Simulation summary

| formula | space group | case | measured | method | remark | result |
|---|---|---|---|---|---|---|
| La2FeScO6 | P4/mmm | at 10 GPa | - | DFT-PBE | - | volume 11.8 Å3/atom |
| ScInO3 | R3c | -0.5% biaxial strain in the (10-10) plane | - | DFT-PBE | - | calculated bandgap 2.95 eV |
| HfZrSe4 | - | atomically thin sheet, +3% biaxial strain in its plane | - | DFT-PBEsol | - | nearest-neighbor distance averaged over all atoms 2.679 Å; thickness t measured between outermost atomic centres 3.050 Å; minimum first-shell coordination distance d_min of Se 2.673 Å; maximum first-shell bond length around selenium 2.701 Å |
| SrZr3O6 | R32 | at 15 GPa | - | MACE-MPA-0+D3(BJ) (machine-learned potential) | - | volume 12.2 Å3/atom |
| GeSi3 | Pmc21 | +6.75% shear strain between [001] and [100] | - | MS2 | - | strain energy 15.55 meV per atom; tangential stress 3.672 GPa |
| MoReSn2S8 | P3m1 | +2.4% uniaxial strain along [11-20] | - | PBE+D3(BJ) | - | cell length a 3.386 Å; unit-cell edge length c 23.52 Å; density 5.428 g cm⁻³; nearest-neighbor distance averaged over all atoms 2.479 Å; minimum first-shell coordination distance d_min of Re 2.410 Å; maximum first-shell bond length around rhenium 2.433 Å |
| Sn3Si2Ge5 | R3m | +1.6% uniaxial strain along [0001] | - | DFT-PBE | - | cell length a 4.207 Å; unit-cell edge length c 52.77 Å; density 4.777 g cm⁻³; nearest-neighbor distance averaged over all atoms 2.553 Å; minimum first-shell coordination distance d_min of Si 2.459 Å; maximum first-shell bond length around silicon 2.660 Å |
| rutile CrO2 | - | - | - | vdW-DF-C09 | - | N(E) within ~0.2 eV of EF 0.249 states/eV per atom; spin polarisation in the vicinity of the Fermi level 100 %; largest atomic spin magnetic moment 2.006 μ_B |
| TiSi2O6 | C2 | -3% biaxial strain in the (001) plane | - | DFT-HSE06 | - | calculated direct gap Eg,dir 6.143 eV |
| ScAl3O6 | R3 | - | - | PBE0 | - | calculated direct gap Eg,dir 7.941 eV |
| Sr2ZrHfO6 | Amm2 | - | - | SevenNet-l3i5 (machine-learned potential) | - | E_form -3.28 eV/atom |
| Co2NiGe6 | P-3m1 | - | - | PET-OMat-S (machine-learned potential) | - | isotropic shear modulus μ (Hill approximation) 37.12 GPa; Young's modulus (Voigt–Reuss–Hill average) 101.4 GPa; elastic constant C11 173.9 GPa; elastic constant C12 102.5 GPa; elastic constant C13 103.0 GPa; elastic constant C33 170.5 GPa |
| Li3FeN2 | Ibam | +2.4% uniaxial strain along [010] | - | PET-OMat-S (machine-learned potential) | - | strain energy 3.350 meV per atom; σ_uniaxial (tensile > 0) 4.875 GPa |
| Al2O3 | Pna21 | -2% biaxial strain in the (001) plane | - | DFT-r2SCAN | - | maximum first-shell bond length around oxygen 2.243 Å; strain component in the direction normal to (001) 1.394 % |
| corundum-type In2O3 | R-3c | +1.5% biaxial strain in the (0001) plane | unstrained In2O3 (Ia-3): band gap = 2.61 eV | DFT-PBE | - | calculated direct gap Eg,dir 1.111 eV |
| R8 Ge | - | - | - | Tersoff (force field) | - | total energy with respect to the P63/mmc structure 387.1 meV per atom |
| CdMnSSe | R3m | - | - | SevenNet-0 (machine-learned potential) | - | bulk modulus 72 GPa |
| BaNbS3 | P63/mmc | - | - | PET-OMAD-S (machine-learned potential) | - | bulk modulus 51 GPa |
| CaFeSi2O6 | C2/c | -2.25% uniaxial strain along [001] | - | DFT-r2SCAN | - | net magnetization 0.40 μB per atom |
| anatase HfO2 | I41/amd | -0.5% biaxial strain in the (001) plane | - | DFT-PBEsol | - | CBM effective mass 0.59 m_e |
| TiSnNbS6 | Cm | - | - | PBE+D3(BJ) | - | volume 19.8 Å3/atom |
| Al2Cu | P-3m1 | +1% uniaxial strain along [1-100] | - | DFT-PBEsol | without LO-TO splitting | maximum zone-center phonon frequency (no LO-TO splitting) 347 cm^-1 |
| Ge2SbAuTe5 | P3m1 | +2% biaxial strain in the (0001) plane, other dimensions held | - | r2SCAN+rVV10 | - | N(E) within ~0.2 eV of EF 0.596 states/eV per atom |
| Pd8Ge3Si | P-6m2 | on the lattice of Ni8Ge3Si | - | DFT-PBEsol | - | N(E) within ~0.4 eV of EF 0.315 states/eV per atom |
| SbBN2 | P3m1 | - | - | rev-vdW-DF2 | - | volume 13.0 Å3/atom |
| Li2HfF6 | P-31m | - | - | DFT-PBEsol | doubtful | reciprocal of the direction-averaged inverse hole effective mass 2.100 m_e |
| RuCoAl2 | P4/mmm | +4.5% shear strain between [110] and [001] | - | DFT (LDA) | - | N(E) within ~0.2 eV of EF 0.592 states/eV per atom; Fermi-surface average of vF 3.795 10⁵ m/s |
| CO2 | C2221 | - | - | PBE+D3(BJ) | - | calculated direct gap Eg,dir 6.935 eV |
| MnFe2Ni3 | P4/mmm | - | - | PET-OMat-S (machine-learned potential) | - | volume 11.3 Å3/atom |
| Pb2AlTaO6 | Fm-3m | - | - | AM05 | - | E_form -2.25 eV/atom |
| FeB-type TiSi | - | +1% uniaxial strain along [001] | - | DFT-r2SCAN | - | N(E) within ~0.2 eV of EF 0.284 states/eV per atom; strain energy 1.266 meV per atom; σ_uniaxial (tensile > 0) 2.830 GPa |
| Pb2HfTiO6 | Pmm2 | -1.6% biaxial strain in the (001) plane | - | DFT-PBE | - | cell length a 3.989 Å; b lattice parameter 7.883 Å; unit-cell edge length c 4.460 Å; density 8.723 g cm⁻³; nearest-neighbor distance averaged over all atoms 2.041 Å; minimum first-shell coordination distance d_min of Pb 2.498 Å |